tetragonal BiInMg14 (space group P4/mmm, no. 123), neutral Mg self-interstitial, simulation box of 32 atoms
functional: r2SCAN+D3(BJ)
N(E) within ~0.4 eV of E_F: 0.384 states/eV per atom